Computed values

Within r2SCAN, a (001) slab of TaRh₂ intermetallic (Cmcm) (9.7-Å-thick slab) is found to have an E_vac − EF of 4.63 eV.
a (010)-oriented BaAgSbSe₃ surface (P2₁/m) (6.3-Å-thick slab) was studied in HLE17, where its conduction band minimum below the vacuum level equals 4.57 eV.
Within r2SCAN, a neutral Ni vacancy (12-fold site) in TiNi3Si4 (Pmc21) (32-atom cell) is found to have an average outward breathing displacement of the defect's nearest neighbours of -0.044 Å and a maximum change in position of a host atom of 0.156 Å.
Ga₄Al₄N₇P (Pm) was studied in r2SCAN, where its lattice parameter along the a axis equals 5.603 Å, its lattice constant b equals 3.234 Å and its unit-cell parameter c equals 10.54 Å.
Within PBEsol, La₂CoAg intermetallic (P2₁/m) is found to have a cell volume per atom of 24.1 Å3/atom.
A (110) slab of Fe₂CoPt₃ intermetallic (P2/m) (9.2-Å-thick slab) was studied in HSE06, where its total magnetic moment per atom equals 1.74 μ_B/atom.
Within r2SCAN, a neutral B interstitial defect (Bᵢ) in CaPd₂Zn₂ intermetallic (I4/mmm) (30-atom host supercell) is found to have a density of states within about 0.4 eV of the Fermi energy of 0.348 states/eV per atom.
Within r2SCAN, a (100) slab of cesium sodium mercury telluride (CsNaHgTe₂) (I4̄m2) (9.5-Å-thick slab) is found to have a conduction band minimum below the vacuum level of 3.38 eV.